DFT results

According to r²SCAN, a (10$\bar{1}$1)-oriented surface of Ag1 Y2 Zn16 (R3m, rhombohedral) has a surface formation energy of 1.3 J/m^2.
At the Meep, on r²SCAN+D4 level, Hg2 La1 (P6/mmm, hexagonal) shows a WGP extinction ratio at 248 nm of 21.2 dB and a TM transmittance of the wire-grid polarizer at 248 nm of 44 %.
At the r²SCAN+DMFT at 600 K with a fixed double counting level, alpha-iron (double counting: fixed, bands: r2scan, kelvin: 600) shows a paramagnetic PF (DMFT, 600 K) of 0.0 μW/(cm K²).
According to r²SCAN, γ-zinc phosphate has a crystallographic density D$_{x}$ of 4.02 g/cm3, a decomposition energy (negative if stable) of -17 meV/atom and an energy of cohesion of 4.71 eV/atom. Experiment gives Zn3(PO4)2 (phase not stated) a density of 3.83 g/cm³.
At the r²SCAN level, cesium hypophosphite (Pnma, orthorhombic) shows an E$_{f}$ of -1.4 eV/atom.
At the r²SCAN level, C40 tungsten disilicide shows a crystallographic density D$_{x}$ of 9.96 g/cm3, a decomposition energy (negative if stable) of 72 meV/atom and an energy of cohesion of 6.01 eV/atom. Experiment gives it a density of 10.12 g/cm³ (CrSi2 type (C40), X-ray density).
According to r²SCAN, Fe3 Zr1 (R$\bar{3}$m, rhombohedral) has a crystallographic density D$_{x}$ of 7.53 g/cm3, a decomposition energy (negative if stable) of 21 meV/atom, an energy of cohesion of 5.06 eV/atom and a N(E$_{F}$) of 0.41 per eV per atom.
At the r²SCAN+rVV10 level, Bi4 Sr1 Th3 (Cmmm, orthorhombic) shows a net magnetization of 0.0 Bohr magnetons per atom.